Calculated properties

Formula, Symmetry, Case, Functional, Electron affinity (EA) [eV], expt.
BaW2TeO9, P21, "(001) surface, ending in Ba over O, from the bulk band edges", HSE06, 1.89, -
ordered Bi2Se0.5S2.5, "C2/m, #12", "(201)-oriented surface, half a plane of Se termination above S, from the bulk band edges", r2SCAN+rVV10, 5.03, -
Ag2CaGeS4, "I-42m, #121", "(100)-oriented surface, 2 S termination above CaAg2Ge, from the bulk band edges", r²SCAN, 4.55, -
K3AsS4, Pnma, "(001) surface, ending in half a plane of S over 2 K, KS, 2 S, As, As, 2 S, KS, 2 K and 2 S, from the bulk band edges", r2SCAN+rVV10, 2.20, -
O5PSnV, "P-1, #2", "(010)-oriented surface, half a plane of O termination above V, from the bulk band edges", HSE06, 3.58, -
ordered inverse spinel Ga2MgO4, "P4_122, #91", "(001)-oriented surface, half a plane of Ga termination above MgGaO4, from the bulk band edges", HSE06, 2.71, -
Cu4HfTe4, "I-42m, #121", "(101)-oriented surface, half a plane of Cu termination above Te, from the bulk band edges", HSE06, 3.07, -
Nb2PtRuSn2, "I-42d, #122", "(001)-oriented surface, Nb2Sn2 termination above RuPt, from the bulk band edges", r²SCAN, 3.95, -
CrO9P3, "P2_1/c, #14", "(001)-oriented surface, O (out of 3 O) termination above CrO (out of CrO3), O, O, P, P, half a plane of O, O, O (out of CrO2), 2 O (out of 3 O) and P, from the bulk band edges", r2SCAN+U, 3.53, -
Ba3S2Te, "P-3m1, #164", "(10-10)-oriented surface, half a plane of BaTe termination above BaS, from the bulk band edges", r2SCAN+rVV10, 2.64, -
Ag2In2STe3, "C2, #5", "(110)-oriented surface, Ag termination above Te, from the bulk band edges", HSE06, 4.35, -
wurtzite AlSb, "P6_3mc, #186", "(21-30)-oriented surface, AlSb termination above AlSb, from the bulk band edges", r2SCAN+rVV10, 3.55, "AlSb (zincblende, F-43m): electron affinity = 3.65 eV"
blödite-type Na2Ni(SO4)2·4H2O, -, "(011)-oriented surface, half a plane of O termination above half a plane of O, half a plane of O and Na, from the bulk band edges", HSE06, 2.40, -
AlPt2SbTi2, "I-42d, #122", "(112)-oriented surface, 2 Ti termination above Pt, from the bulk band edges", r²SCAN, 2.89, -
Ba3Mn2IrO9, R-3m, "(10-14) surface, ending in half a plane of O over Mn2O2, from the bulk band edges", HSE06, 5.03, -
Zn4B6O13, I-43m, "(110) surface, ending in half a plane of Zn over 3 O, from the bulk band edges", r²SCAN, 3.68, -
Ag2S2Sr, "P-3m1, #164", "(10-12)-oriented surface, S termination above Ag, from the bulk band edges", r²SCAN, 3.71, -
Ba4O12TiZr3, "P4/mmm, #123", "(100)-oriented surface, Ba4O4 termination above Zr3TiO8, from the bulk band edges", r²SCAN, 1.44, -
BaSr4O5, C2/m, "(101) surface, ending in BaSr4O5 over BaSr4O5, from the bulk band edges", HSE06, 0.10, -
InS3Sb, "Pnma, #62", "(102)-oriented surface, S termination above InSbS, from the bulk band edges", HSE06, 4.40, -
PdCrSbO6, P42nm, "(100) surface, ending in 3 O over PdCrSb, from the bulk band edges", r2SCAN+U, 6.42, -
CrCuMnO4, "Imma, #74", "(001)-oriented surface, Cu termination above Mn2O4, from the bulk band edges", r²SCAN, 4.12, -
CoF4Rb2, "I4/mmm, #139", "(001)-oriented surface, RbF termination above CoF2, from the bulk band edges", HSE06, -0.24, -
AlBa2BiS5, "Cmc2_1, #36", "(130)-oriented surface, S termination above 2 S and S, from the bulk band edges", r2SCAN+rVV10, 3.47, -
cubic BaO3Ti, -, "(100)-oriented surface, BaO termination above TiO2, from the bulk band edges", r²SCAN, 0.76, BaO3Ti (phase not stated): electron affinity = 3.82 eV (conduction band minimum relative to vacuum)
Ag2CdS2Se2Sn, "Fmm2, #42", "(101)-oriented surface, S termination above CdSn, from the bulk band edges", r2SCAN+rVV10, 6.60, -
F4Pt, "Fdd2, #43", "(010)-oriented surface, half a plane of F termination above half a plane of F and Pt, from the bulk band edges", r²SCAN, 8.87, -
ordered AlSb0.75As0.25, "P-43m, #215", "(210)-oriented surface, half a plane of SbAs termination above Al, from the bulk band edges", r2SCAN+rVV10, 4.21, -
CaCu4O8Sr3, "Pmmm, #47", "(010)-oriented surface, Sr3CaO4 termination above Cu4O4, from the bulk band edges", r²SCAN, 2.68, -
La5O13Si3, "P6_3/m, #176", "(10-11)-oriented surface, half a plane of O termination above La, O, half a plane of O and LaSiO, from the bulk band edges", r²SCAN, 2.31, -
CuInSSe, "Cc, #9", "(110)-oriented surface, Cu termination above S, from the bulk band edges", r²SCAN, 4.92, -
Gd5O12Y3, "I2_12_12_1, #24", "(101)-oriented surface, GdO2 termination above Y2O, from the bulk band edges", HSE06, 0.48, -